Computed values

| Formula | Space group | Theory | Remark | Density of electronic states g(E) within roughly 0.4 eV on either side of the Fermi level [states/eV per atom] |
|---|---|---|---|---|
| rhombohedral Co2PtNi3 | R-3m, rhombohedral | HSE06 hybrid DFT | doubtful: the run may have ended in a false, metastable or unconverged electronic or spin state | 0.418 |